Computed values

Boltzmann equation in PET-MAD, on a structure that the potential relaxed and DFT didn't gives ZrTi4N6 (space group C2/m) (temperature: 300) (remark: without scattering by electrons; metallic, and in good metals electrons carry most of the heat; the lattice part leaves out scattering by electrons, so may be too high) a mean lattice thermal conductivity κL at 300 K (BTE, machine learning potential) of 6.57 W m⁻¹ K⁻¹, a lattice thermal conductivity along the most conductive direction at 300 K from the Boltzmann transport equation with a machine-learned potential of 6.87 W m⁻¹ K⁻¹, a lattice thermal conductivity along the least conductive direction at 300 K (BTE, machine-learned potential) of 6.09 W m⁻¹ K⁻¹, a ratio of largest to smallest principal lattice thermal conductivity at 300 K from the phonon Boltzmann equation with a machine-learnt potential of 1.13, a MLIP-BTE average κ_lat at 300 K with no isotope scattering of 6.65 W m⁻¹ K⁻¹ and a BTE-calculated a-axis lattice thermal conductivity κL at T = 300 K using a machine learning potential (MLP) of 6.11 W m⁻¹ K⁻¹.